As₂Bi₂HgIn (Pm, No. 6) by PET-OMat-S (machine-learned potential) (remark: without LO-TO splitting) => ω_max(Γ) 150 1/cm
Ge₂N₄Sn (R3m, No. 160) by DFT (PBEsol) => Debye temperature from elastic constants 633.4 K
AgRuScY (P4mm, No. 99) by PET-MAD-S 1.6 (machine-learned potential) => elastic stiffness coefficient c44 35.69 GPa, Poisson's ratio (Hill) 0.299, longitudinal wave speed cL in a polycrystal 4.364 km/s, polycrystalline transverse sound velocity 2.338 km/s, Debye temperature from elastic constants 287.0 K
AsBi₃Se₆ (R3m, No. 160), biaxial ε∥ = -1%, (0001) plane by rVV10 (remark: without LO-TO splitting) => ω_max(Γ) 196 1/cm
NbNi₅ (F-43m, No. 216), pressurized to 6 GPa by r²SCAN+rVV10 => cell volume per atom 11 Å^3/atom
Br₄O₄Sc₃V (Fmm2, No. 42) by r²SCAN+D3(BJ)-ATM => calculated bandgap 1.1 eV
Pd2Au2Zn (I4/mmm) by optB88-vdW => heat of formation -0.3 eV per atom
OSc₆Y₂ (Fm-3m, No. 225) by DFT (PBEsol) => heat of formation -0.6 eV per atom